First-principles data

| Crystal | Case | Theory | Remark | Result |
|---|---|---|---|---|
| F_O defect in amorphous InGaZnO4 with a low mass density of 4.75 g cm⁻³ | at an O site originally bonded to Ga at 1.83 Å, Zn at 2.00 Å, In at 2.06 Å, Fermi level at the conduction band minimum, against ½F2 and ½O2 | HISS | a learned potential made the glass; not checked against measurements; one site in one model | defect formation energy E^f[X^q] for q = +1 0.09 eV |
| NH adsorbed on Al-terminated RuAl(100) | - | r²SCAN+rVV10//rev-vdW-DF2 | the same calculation in rev-vdW-DF2 missed its lab check | formation energy with NH3(g) and H2(g) as reference states -0.14 eV |
| CH3N(CH2)CCHN(CH2)CH2 adsorbate on Ni-terminated δ-Ni2Si(100) (lattice axes b < a < c) | - | optB88-vdW//rev-vdW-DF2 | the same calculation in rev-vdW-DF2 missed its lab check | formation energy relative to CH4(g), NH3(g) and H2(g) 6.88 eV |
| interstitial F in amorphous In-Ga oxide (In:Ga = 1:5) | at a site where it rests at charge -1 as a fluoride ion, with F bonded to In at 2.15 Å, In at 2.30 Å, Fermi level at the conduction band minimum, against ½F2 | r²SCAN | a learned potential made the glass; not checked against measurements; one site in one model | defect formation energy E^f[X^q] for q = -1 -2.96 eV |
| substitutional F at the O site in a-InGaZnO with In:Ga:Zn = 5:1:6 | at an O site originally bonded to Zn at 1.99 Å, In at 2.05 Å, Zn at 2.12 Å, In at 2.31 Å, Fermi level at the conduction band minimum, against ½F2 and ½O2 | r²SCAN | a learned potential made the glass; not checked against measurements; one site in one model; in a larger cell the conduction band may take its electrons; includes a lasting rearrangement of the glass | defect formation energy E^f[X^q] for q = -1 1.13 eV |
| Ni(CH3CH(CH3)NCHCHNC(CH3)CH3)(iPr-dad) adsorbed on Ni(111) | iPr-dad: 1,4-diisopropyl-1,4-diazabutadiene | r²SCAN+rVV10//rev-vdW-DF2 | the same calculation in rev-vdW-DF2 missed its lab check; its magnetic state may differ from rev-vdW-DF2's | formation energy relative to Ni(s), CH4(g), NH3(g) and H2(g) 14.35 eV |
| HCO on Co/Si-terminated CoSi(100) | - | rev-vdW-DF2 | this method missed its lab check; some starts fell apart, so it may be short-lived | formation energy relative to CH4(g), H2O(g) and H2(g) 1.23 eV |
| N-for-O substitution in amorphous In-Zn oxide with 2 In to every 1 Zn | at an O site originally bonded to In at 2.09 Å, In at 2.22 Å, In at 2.25 Å, Zn at 2.47 Å, Fermi level at the conduction band minimum, against ½N2 and ½O2 | HISS | a learned potential made the glass; not checked against measurements, and a related check on crystals missed; one site in one model | defect formation energy E^f[X^q] for q = +1 4.08 eV |
| CH3CH2CHC* on mixed Ru/Si-terminated RuSi(110) (CsCl structure) | - | RPBE//rev-vdW-DF2 | the same calculation in rev-vdW-DF2 missed its lab check | formation energy with CH4(g) and H2(g) as reference states 4.56 eV |
| SiF3 adsorbed on Ni/Si-terminated NiSi(111) | - | optB88-vdW//rev-vdW-DF2 | the same calculation in rev-vdW-DF2 missed its lab check | formation energy relative to HF(g), SiH4(g) and H2(g) -4.88 eV |
| substitutional N at the O site in a-InGaZnO with In:Ga:Zn = 2:1:3 | at an O site originally bonded to Ga at 1.89 Å, In at 2.09 Å, In at 2.19 Å, Fermi level at the conduction band minimum, against ½N2 and ½O2 | HISS | a learned potential made the glass; not checked against measurements, and a related check on crystals missed; one site in one model; may include the glass's own relaxation | defect formation energy E^f[X^q] for q = +1 5.36 eV; defect formation energy E^f[X^q] for q = -1 4.10 eV |
| NBN/Ru(10-15) | - | rev-vdW-DF2 | this method missed its lab check | formation energy relative to NH3(g), BH3(g) and H2(g) -1.97 eV |
| Mo(HCl)(NH)Cl4(ads) on β-Mo2N(001) (Mo/N-term.) | - | r²SCAN+rVV10//rev-vdW-DF2 | the same calculation in rev-vdW-DF2 missed its lab check; may include the slab's own magnetism | formation energy relative to Mo(s), HCl(g), NH3(g) and H2(g) -6.50 eV |
| SiH2Cl adsorbed on the Si-terminated TiSi(210) surface (b < c < a) | - | RPBE//rev-vdW-DF2 | the same calculation in rev-vdW-DF2 missed its lab check | formation energy relative to SiH4(g), HCl(g) and H2(g) -1.09 eV |
| an interstitial O2 molecule in amorphous In-Ga oxide (In:Ga = 1:2) | at a site beside a void where it rests at charge 0 as a triplet O2 molecule, with O bonded to no metal, and O bonded to no metal, Fermi level at the conduction band minimum, against O2 gas | r²SCAN | a learned potential made the glass; not checked against measurements, and a related check on crystals missed; without dispersion; one site in one model | defect formation energy E^f[X^q] for q = 0 1.00 eV; defect formation energy E^f[X^q] for q = -1 0.03 eV |
| atomic H adsorbed on Rh(111) precovered with 11.9 O per nm² | 1.01 nm² cell | rev-vdW-DF2 | this method missed its lab check on clean surfaces | formation energy referenced to gas-phase H2 -0.12 eV; adsorption energy relative to that on the clean surface (positive = destabilized) 0.40 eV |
| SiOH adsorbed on Mo(111) | - | r²SCAN+rVV10//rev-vdW-DF2 | the same calculation in rev-vdW-DF2 missed its lab check | formation energy relative to H2O(g), SiH4(g) and H2(g) -2.92 eV |
| Cu vacancy in amorphous Cu50Ta50 | mean over sites | RPBE on r²SCAN geometries | not checked against measurements; a learned potential made the glass; only 2 sites gave a value; sites were chosen for an easy hop of the host's atom | E_form with bulk Cu as the reference 1.05 eV |
| SiClI adsorbate on the silicon-terminated (111) face of TiSi2 in the C54 structure | - | rev-vdW-DF2 | this method missed its lab check; some starts fell apart, so it may be short-lived | E_f (vs. HCl(g), SiH4(g), HI(g), H2(g)) -2.22 eV |
| H2O impurity (one molecule, intact or as two OH) in amorphous 1:2:1 In-Ga-Zn oxide | at a site beside a void where it rests at charge 0 as two hydroxyls, with O bonded to Ga at 2.06 Å, In at 2.19 Å, In at 2.39 Å, and O bonded to Ga at 1.90 Å, Zn at 2.20 Å, Zn at 2.32 Å, Fermi level at the conduction band minimum, against water vapour | HSE06 (relaxed in HSE06) | a learned potential made the glass; not checked against measurements, and a related check on crystals missed; without dispersion; one site in one model; includes a lasting rearrangement of the glass | defect formation energy E^f[X^q] for q = 0 -0.93 eV |
| CHCCCHCHC/Ir(211) | - | RPBE//rev-vdW-DF2 | the same calculation in rev-vdW-DF2 missed its lab check | formation energy with CH4(g) and H2(g) as reference states 7.71 eV |
| SiHI2 adsorbed on Si-terminated NbSi2(10-12) precovered with 6.5 Br per nm² | 1.53 nm² cell | rev-vdW-DF2 | this method missed its lab check on clean surfaces; the surface itself rearranges; the layer rearranges into a higher form than its reference, and a lower one may exist | formation energy relative to HI(g), SiH4(g) and H2(g) -1.40 eV |
| oxygen interstitial (O_i) in a-In-Ga-Zn-O with In:Ga:Zn = 2:1:2 | at a site where it rests at charge 0 as a peroxide ion, with O bonded to Zn at 2.00 Å, In at 2.14 Å, and O bonded to Zn at 1.93 Å, In at 2.27 Å, Fermi level at the conduction band minimum, against ½O2 | DD-PBE0 | a learned potential made the glass; not checked against measurements, and a related check on crystals missed; one site in one model | defect formation energy E^f[X^q] for q = 0 0.63 eV; defect formation energy E^f[X^q] for q = -2 -0.80 eV |
| CH2C(CH)CH2 on Al/Rh-terminated RhAl(110) | - | optB88-vdW//rev-vdW-DF2 | the same calculation in rev-vdW-DF2 missed its lab check | formation energy with CH4(g) and H2(g) as reference states 4.47 eV |
| an O vacancy holding one H in amorphous In-Ga-Zn oxide (In:Ga:Zn = 1:3:6) | mean over sites, Fermi level at the conduction band minimum, against ½O2 and ½H2 | r²SCAN | a learned potential made the glass; not checked against measurements | defect formation energy E^f[X^q] for q = +1 3.29 eV |
| Si2N2O/Si(001) interface with a nearby nitrogen vacancy | 3.2 Å into the amorphous Si2N2O from interface 2, at a site bonded to 3 Si, Fermi level at the VBM of Si, against N2 molecules | r²SCAN | one site in one model; not checked against measurements | E^f (q = +1) 3.30 eV; E^f (q = 0) 4.10 eV; E^f (q = -1) 4.71 eV |
| one added water molecule (whole or as two hydroxyls) in amorphous In-Ga oxide (In:Ga = 1:1) | at a site beside a void where it rests at charge 0 as two hydroxyls, with O bonded to In at 2.13 Å, In at 2.21 Å, and O bonded to In at 2.13 Å, In at 2.14 Å, Fermi level at the conduction band minimum, against water vapour | HSE | a learned potential made the glass; not checked against measurements, and a related check on crystals missed; without dispersion; one site in one model | defect formation energy E^f[X^q] for q = 0 -0.68 eV |
| SiHCl2/Cu(111) | - | RPBE//rev-vdW-DF2 | the same calculation in rev-vdW-DF2 missed its lab check | formation energy relative to HCl(g), SiH4(g) and H2(g) -1.31 eV |
| Cl on O's site in amorphous In-Ga-Zn oxide (In:Ga:Zn = 1:3:2) | at an O site originally bonded to Ga at 1.85 Å, In at 2.09 Å, In at 2.09 Å, Fermi level at the conduction band minimum, against ½Cl2 and ½O2 | DD-PBE0 | a learned potential made the glass; not checked against measurements; one site in one model | defect formation energy E^f[X^q] for q = +1 3.13 eV; defect formation energy E^f[X^q] for q = -1 2.85 eV |
| Mo(CO)* on the Si-terminated hexagonal MoSi2(10-11) surface | - | r²SCAN+rVV10//rev-vdW-DF2 | the same calculation in rev-vdW-DF2 missed its lab check | formation energy relative to Mo(s), CH4(g), H2O(g) and H2(g) 2.35 eV |
| interstitial-type H defect near the interface of an orthorhombic HfO2(100) layer on non-crystalline SiO2 | 0.8 Å into the amorphous SiO2 from interface 2, bonded to 1 O at charge +1, bonded to 2 Hf at charge -1, Fermi level at the VBM of orthorhombic HfO2, against H2 molecules | r²SCAN | one site in one model; its depth differs with its charge; not checked against measurements | E^f (q = -1) 4.57 eV |
| O-vacancy defect near the interface of an amorphous HfO2 film on amorphous InGa3Zn2O8 | 1.4 Å into the amorphous InGa3Zn2O8 from interface 1, at a site bonded to 2 Ga + 1 Hf, Fermi level at the VBM of amorphous InGa3Zn2O8, against O2 molecules | HSE | one site in one model; includes a wider rearrangement of the stack; not checked against measurements | E^f (q = +1) 0.44 eV |